Simulation summary

Compound & System & Functional & Remark & Result \\
\hline
gaseous AlCl(NHtBu) & name: (tert-butylamido)chloroaluminium & G0W0@ωB97X-D3(BJ)//ωB97X-D3(BJ) & not checked against measurements & binding energy of occupied level 19 counted down from the HOMO, degenerate levels counted once 24.5 eV; binding energy of occupied level 20 counted down from the HOMO, degenerate levels counted once 27.4 eV \\
gaseous nacnac & name: the neutral radical of the N,N'-dimethyl-2,4-pentanediiminato ligand & G0W0@ωB97X-D3(BJ)//ωB97X-D3(BJ) & not checked against measurements & binding energy of occupied level 19 counted down from the HOMO, degenerate levels counted once 16.2 eV; binding energy of occupied level 20 counted down from the HOMO, degenerate levels counted once 16.9 eV; binding energy of occupied level 21 counted down from the HOMO, degenerate levels counted once 18.2 eV; binding energy of occupied level 22 counted down from the HOMO, degenerate levels counted once 21.2 eV; binding energy of occupied level 23 counted down from the HOMO, degenerate levels counted once 22.5 eV; binding energy of occupied level 24 counted down from the HOMO, degenerate levels counted once 23.7 eV \\
gaseous CF2CFCF2 & name: pentafluoroallyl radical & G0W0@ωB97X-D3(BJ)//ωB97X-D3(BJ) & not checked against measurements & binding energy of occupied level 19 counted down from the HOMO, degenerate levels counted once 24.3 eV; binding energy of occupied level 20 counted down from the HOMO, degenerate levels counted once 26.8 eV; binding energy of occupied level 21 counted down from the HOMO, degenerate levels counted once 39.0 eV; binding energy of occupied level 22 counted down from the HOMO, degenerate levels counted once 40.6 eV \\
gaseous FeCp(SiH3)(CO)2 & name: dicarbonyl(cyclopentadienyl)(silyl)iron & G0W0@ωB97X-D3(BJ)//ωB97X-D3(BJ) & not checked against measurements & binding energy of occupied level 19 counted down from the HOMO, degenerate levels counted once 18.7 eV; binding energy of occupied level 20 counted down from the HOMO, degenerate levels counted once 19.0 eV; binding energy of occupied level 21 counted down from the HOMO, degenerate levels counted once 23.3 eV; binding energy of occupied level 22 counted down from the HOMO, degenerate levels counted once 27.8 eV; binding energy of occupied level 23 counted down from the HOMO, degenerate levels counted once 34.3 eV \\
gaseous IrCl3 & name: iridium trichloride & G0W0@ωB97X-D3(BJ)//ωB97X-D3(BJ) & not checked against measurements & binding energy of occupied level 19 counted down from the HOMO, degenerate levels counted once 15.9 eV; binding energy of occupied level 20 counted down from the HOMO, degenerate levels counted once 25.4 eV; binding energy of occupied level 21 counted down from the HOMO, degenerate levels counted once 25.9 eV \\
gaseous SiF(NMe2)2 & name: bis(dimethylamido)fluorosilicon & G0W0@ωB97X-D3(BJ)//ωB97X-D3(BJ) & not checked against measurements & binding energy of occupied level 19 counted down from the HOMO, degenerate levels counted once 20.5 eV; binding energy of occupied level 20 counted down from the HOMO, degenerate levels counted once 21.1 eV; binding energy of occupied level 21 counted down from the HOMO, degenerate levels counted once 23.1 eV; binding energy of occupied level 22 counted down from the HOMO, degenerate levels counted once 27.9 eV; binding energy of occupied level 23 counted down from the HOMO, degenerate levels counted once 36.2 eV \\
gaseous RuF3Cl & name: chlorotrifluororuthenium & G0W0@ωB97X-D3(BJ)//ωB97X-D3(BJ) & not checked against measurements; a ground state's spin is unsure & binding energy of occupied level 19 counted down from the HOMO, degenerate levels counted once 17.5 eV; binding energy of occupied level 20 counted down from the HOMO, degenerate levels counted once 17.7 eV; binding energy of occupied level 21 counted down from the HOMO, degenerate levels counted once 18.1 eV; binding energy of occupied level 22 counted down from the HOMO, degenerate levels counted once 18.4 eV; binding energy of occupied level 23 counted down from the HOMO, degenerate levels counted once 25.9 eV; binding energy of occupied level 24 counted down from the HOMO, degenerate levels counted once 35.9 eV \\